DFT results

PBEsol predicts that CdHgZnSe3 in Cc has an enthalpy of mixing ΔH_mix from the Imm2 end members Cd2ZnSe3 and Hg2ZnSe3 of 1.418 meV per atom, an isotropic Poisson ratio (VRH) of 0.351, an isotropic aggregate V_P of 3.508 km s⁻¹, a polycrystalline shear wave velocity of 1.679 km s⁻¹ and an elastic Debye temperature θ_D of 189.2 K.